crystal, system, method, remark, surface-normal component of the infrared intensity per cell [km/mol]
α-cristobalite SiO2(101) with a single-silanol density of 4.9 nm⁻², "band of the rock of CH3 bonded to Si (mixed with the antisymmetric Si-C stretch of CH3 bonded to Si; the 3rd highest in wavenumber of 3 such; 2 modes per cell) at the reacting site before the step O-SiMe3* + AlMe3 → O-AlMe2* + SiMe4 (earlier: SiMe3(NMe2) binds at O-H and loses NMe2 as HNMe2), 1.6 nm² cell", r2SCAN+rVV10, "not checked against measurements; less sure, as it couples to atoms that were held", 0.1